1. a-Ga-Zn-O (cation ratio Ga:Zn = 1:5), Zn atom (bonded to 3 O; to 4 O without the defect; 3.90 Å from the defect) at an O vacancy holding two H (charge 0; as two H on metals; the missing O was bonded to 2 Ga and 1 Zn; nearest metals Ga at 1.7 Å, Zn at 1.9 Å, Ga at 2.9 Å, Zn at 3.4 Å and Zn at 3.6 Å): r²SCAN (remark: such values missed their lab check; a learned potential made the glass; includes a lasting rearrangement of the glass) ⁶⁷Zn quadrupole coupling C_Q (eQV_zz/h) 47.2 MHz, quadrupolar asymmetry parameter η_Q 0.67
2. Cl adatom on Si-terminated Mo₃Si(110): r2SCAN+rVV10//rev-vdW-DF2 (remark: the same calculation in rev-vdW-DF2 missed its lab check on binding energies) Gibbs free energy change on adsorption (harmonic) at 200 °C and 10 Pa -2.36 eV, Gibbs free energy change on adsorption (harmonic) at 300 °C and 10 Pa -2.16 eV, Gibbs free energy change on adsorption (harmonic) at 400 °C and 10 Pa -1.96 eV